{"formula": "rhombohedral Tl₂Ca₃I₈", "sg": "R3̄m", "xc": "HSE06 hybrid DFT", "calculated band gap [eV]": 4.4}
{"formula": "tetragonal BeZnGe₂As₄", "sg": "I4̄", "xc": "Boltzmann equation in r2SCAN", "share of the lattice thermal conductivity that is tunnelling between modes at 300 K by the Boltzmann equation in r2SCAN [%]": 0.20, "ratio of the best direction's lattice thermal conductivity to the worst's at 300 K by the Boltzmann equation in r2SCAN": 1.14, "lattice thermal conductivity in its worst direction at 300 K by the Boltzmann equation in r2SCAN [W/(m K)]": 25.29, "mean width of the phonons, as a share of their frequency, at 300 K by the Boltzmann equation in r2SCAN [%]": 0.41, "mean lattice thermal conductivity at 300 K by the Boltzmann equation in r2SCAN [W/(m K)]": 27.67, "mean lattice thermal conductivity in r2SCAN at 300 K in grains of 20 nm [W/(m K)]": 4.09}
{"formula": "monoclinic Ca₂BiF", "sg": "P2₁/c", "xc": "BSE on r2SCAN", "linear dichroism of the F K edge [Mb]": 0.55, "depth of the F K edge's first peak under the conduction band by the Bethe-Salpeter equation [eV]": 0.1}
{"formula": "trigonal LiZr₃Te₆", "sg": "P3̄1m", "xc": "r2SCAN+rVV10", "density [g/cm³]": 6.04, "energy above competing phases [meV/atom]": -1, "cohesive energy [eV/atom]": 4.56, "states at Fermi level [per eV per atom]": 0.36}